Simulation summary

Q: What does DFT (r2SCAN) give for TlTe2O6 [C2/m]?
A: The crystal density is 6.96 g/cm³, the E_hull (compound itself excluded from the hull) is -22 meV per atom and the crystal binding energy relative to isolated atoms is 3.65 eV atom⁻¹.

Task: estimate the DFT (r2SCAN) result for π-DyBO3.
Answer: bulk modulus 183 GPa